Computed values

Ga4C (Pm-3m); MACE-MPA-0 (machine-learned potential); lowest Γ-point phonon frequency excluding acoustic modes (imaginary reported as negative): -71.21 cm-1
Fe3Sn (Fm-3m); MS2; calculated bandgap: 0.0 eV
Ga3AlAs4 (P3m1), +3.6% uniaxial strain along [0001]; SevenNet-0+D3(BJ) (machine-learned potential); strain energy E_s: 9.225 meV/atom; longitudinal stress in uniaxial tension (+) or compression (−): 3.646 GPa
zinc metastannate (R32), -1.2% biaxial strain in the (0001) plane; PBE; strain along the (0001) plane normal: 0.996 %
AgCuAl3 (P3m1), -2.4% biaxial strain in the (0001) plane; PBEsol; cell parameter a: 4.128 angstrom; unit cell dimension c: 15.81 angstrom; crystallographic density D_x: 5.388 g/cc; mean nearest-neighbor separation: 2.508 angstrom; minimum distance from Al to its nearest neighbors: 2.452 angstrom; largest Al–ligand distance in the first coordination shell: 3.207 angstrom
Be3MnAu3Li (R3); PBE; DOS near E_F (about ±0.4 eV): 0.268 states/eV per atom; highest spin magnetic moment among all atomic sites: 3.515 μ_B
TaHfSi (P3212); PET-OMat-S (machine-learned potential); cell volume per atom: 18 Å³ per atom
LiCd3 (P63/mmc); revPBE; cell volume per atom: 20 Å³ per atom
B2 cobalt aluminide (Pm-3m), at 15 GPa; revPBE (remark: without LO-TO splitting); ω_max(Γ): 377 cm-1
Ti6VSiC4 (P-6m2); PBEsol; DOS near E_F (about ±0.4 eV): 0.517 states/eV per atom; spin polarisation in the vicinity of the Fermi level: 4.00 %; highest spin magnetic moment among all atomic sites: 0.542 μ_B
InGa3Al2N6 (P3m1), +0.75% biaxial strain in the (0001) plane; PBE0@PBE; calculated minimum direct energy gap: 2.856 eV
WSe3 (P4/ncc); PBE+D3(BJ); electron band mass: 0.33 m₀
HgZnSTe (P3m1); SevenNet-0 (machine-learned potential); elastic stiffness constant C44: 12.33 GPa
A15 V3Ga (Pm-3n), spins alternating (111) planes; PBEsol; magnetization M: 0.0 μB per atom
Ta5TiC6 (C2/m), -1.2% biaxial strain in the (001) plane; SevenNet-0 (machine-learned potential); strain energy E_s: 4.359 meV/atom; ⟨σ_∥⟩ (tension positive): -5.326 GPa
In5GaBi6 (P-4m2), +1.5% biaxial strain in the (100) plane, other dimensions held; PET-OMAD-S (machine-learned potential); strain energy E_s: 3.388 meV/atom; ⟨σ_∥⟩ (tension positive): 1.201 GPa
Pb3Si3N8 (R3); PET-OMat-S (machine-learned potential) (remark: without LO-TO splitting); ω_max(Γ): 902 cm-1
tin tetrafluoride (I4/mmm); PBE0; calculated minimum direct energy gap: 6.356 eV
Ga5Al3N8 (Cm), Cm order with 50% unlike pairs; HSE06@PBE; calculated bandgap: 3.8 eV
LiRhO2 (R-3m); PBE; calculated minimum direct energy gap: 1.114 eV
Na5SrCaP3 (I-4m2); PBE; formation enthalpy: -0.5 eV per atom
lithium orthothiophosphate (I-42m), +1% uniaxial strain along [110]; PBEsol (remark: doubtful); harmonic mean of the directional hole effective masses: 1.248 m₀
rock-salt GeC (Fm-3m); r²SCAN+D3(BJ); formation enthalpy: 1.2 eV per atom
lead hafnate (I4/mcm); LAK (remark: doubtful: it includes the strain energy of another functional's geometry); ΔE relative to Imma: 5.04 meV/atom
BaSrFeBiO6 (F-43m), +1% uniaxial strain along [110]; HSE03 (remark: not the ground state); magnetization M: 0.3 μB per atom
CoVS2Br2, freestanding sheet; LDA; magnetization M: 0.3 μB per atom
KNaH4N2 (Pm); LDA (remark: doubtful); cell parameter a: 4.385 angstrom
CdMnS2 (P-3m1); r2SCAN (remark: not the ground state; doubtful); harmonic mean of the directional hole effective masses: 0.675 m₀
TaNb3N4 (Fmm2); PBEsol; calculated bandgap: 0.0 eV
NaV7O12 (R-3); PBE+U; magnetization M: 0.6 μB per atom
Ga3P2Sb (P3m1), -2% biaxial strain in the (0001) plane; r2SCAN; cell parameter a: 3.932 angstrom; unit cell dimension c: 9.958 angstrom; crystallographic density D_x: 4.892 g/cc; mean nearest-neighbor separation: 2.389 angstrom; minimum distance from Ga to its nearest neighbors: 2.341 angstrom; largest Ga–ligand distance in the first coordination shell: 2.639 angstrom
CuGaSiO4 (Cc), +3% biaxial strain in the (001) plane, other dimensions held; PBE (remark: doubtful); harmonic mean of the directional hole effective masses: 2.853 m₀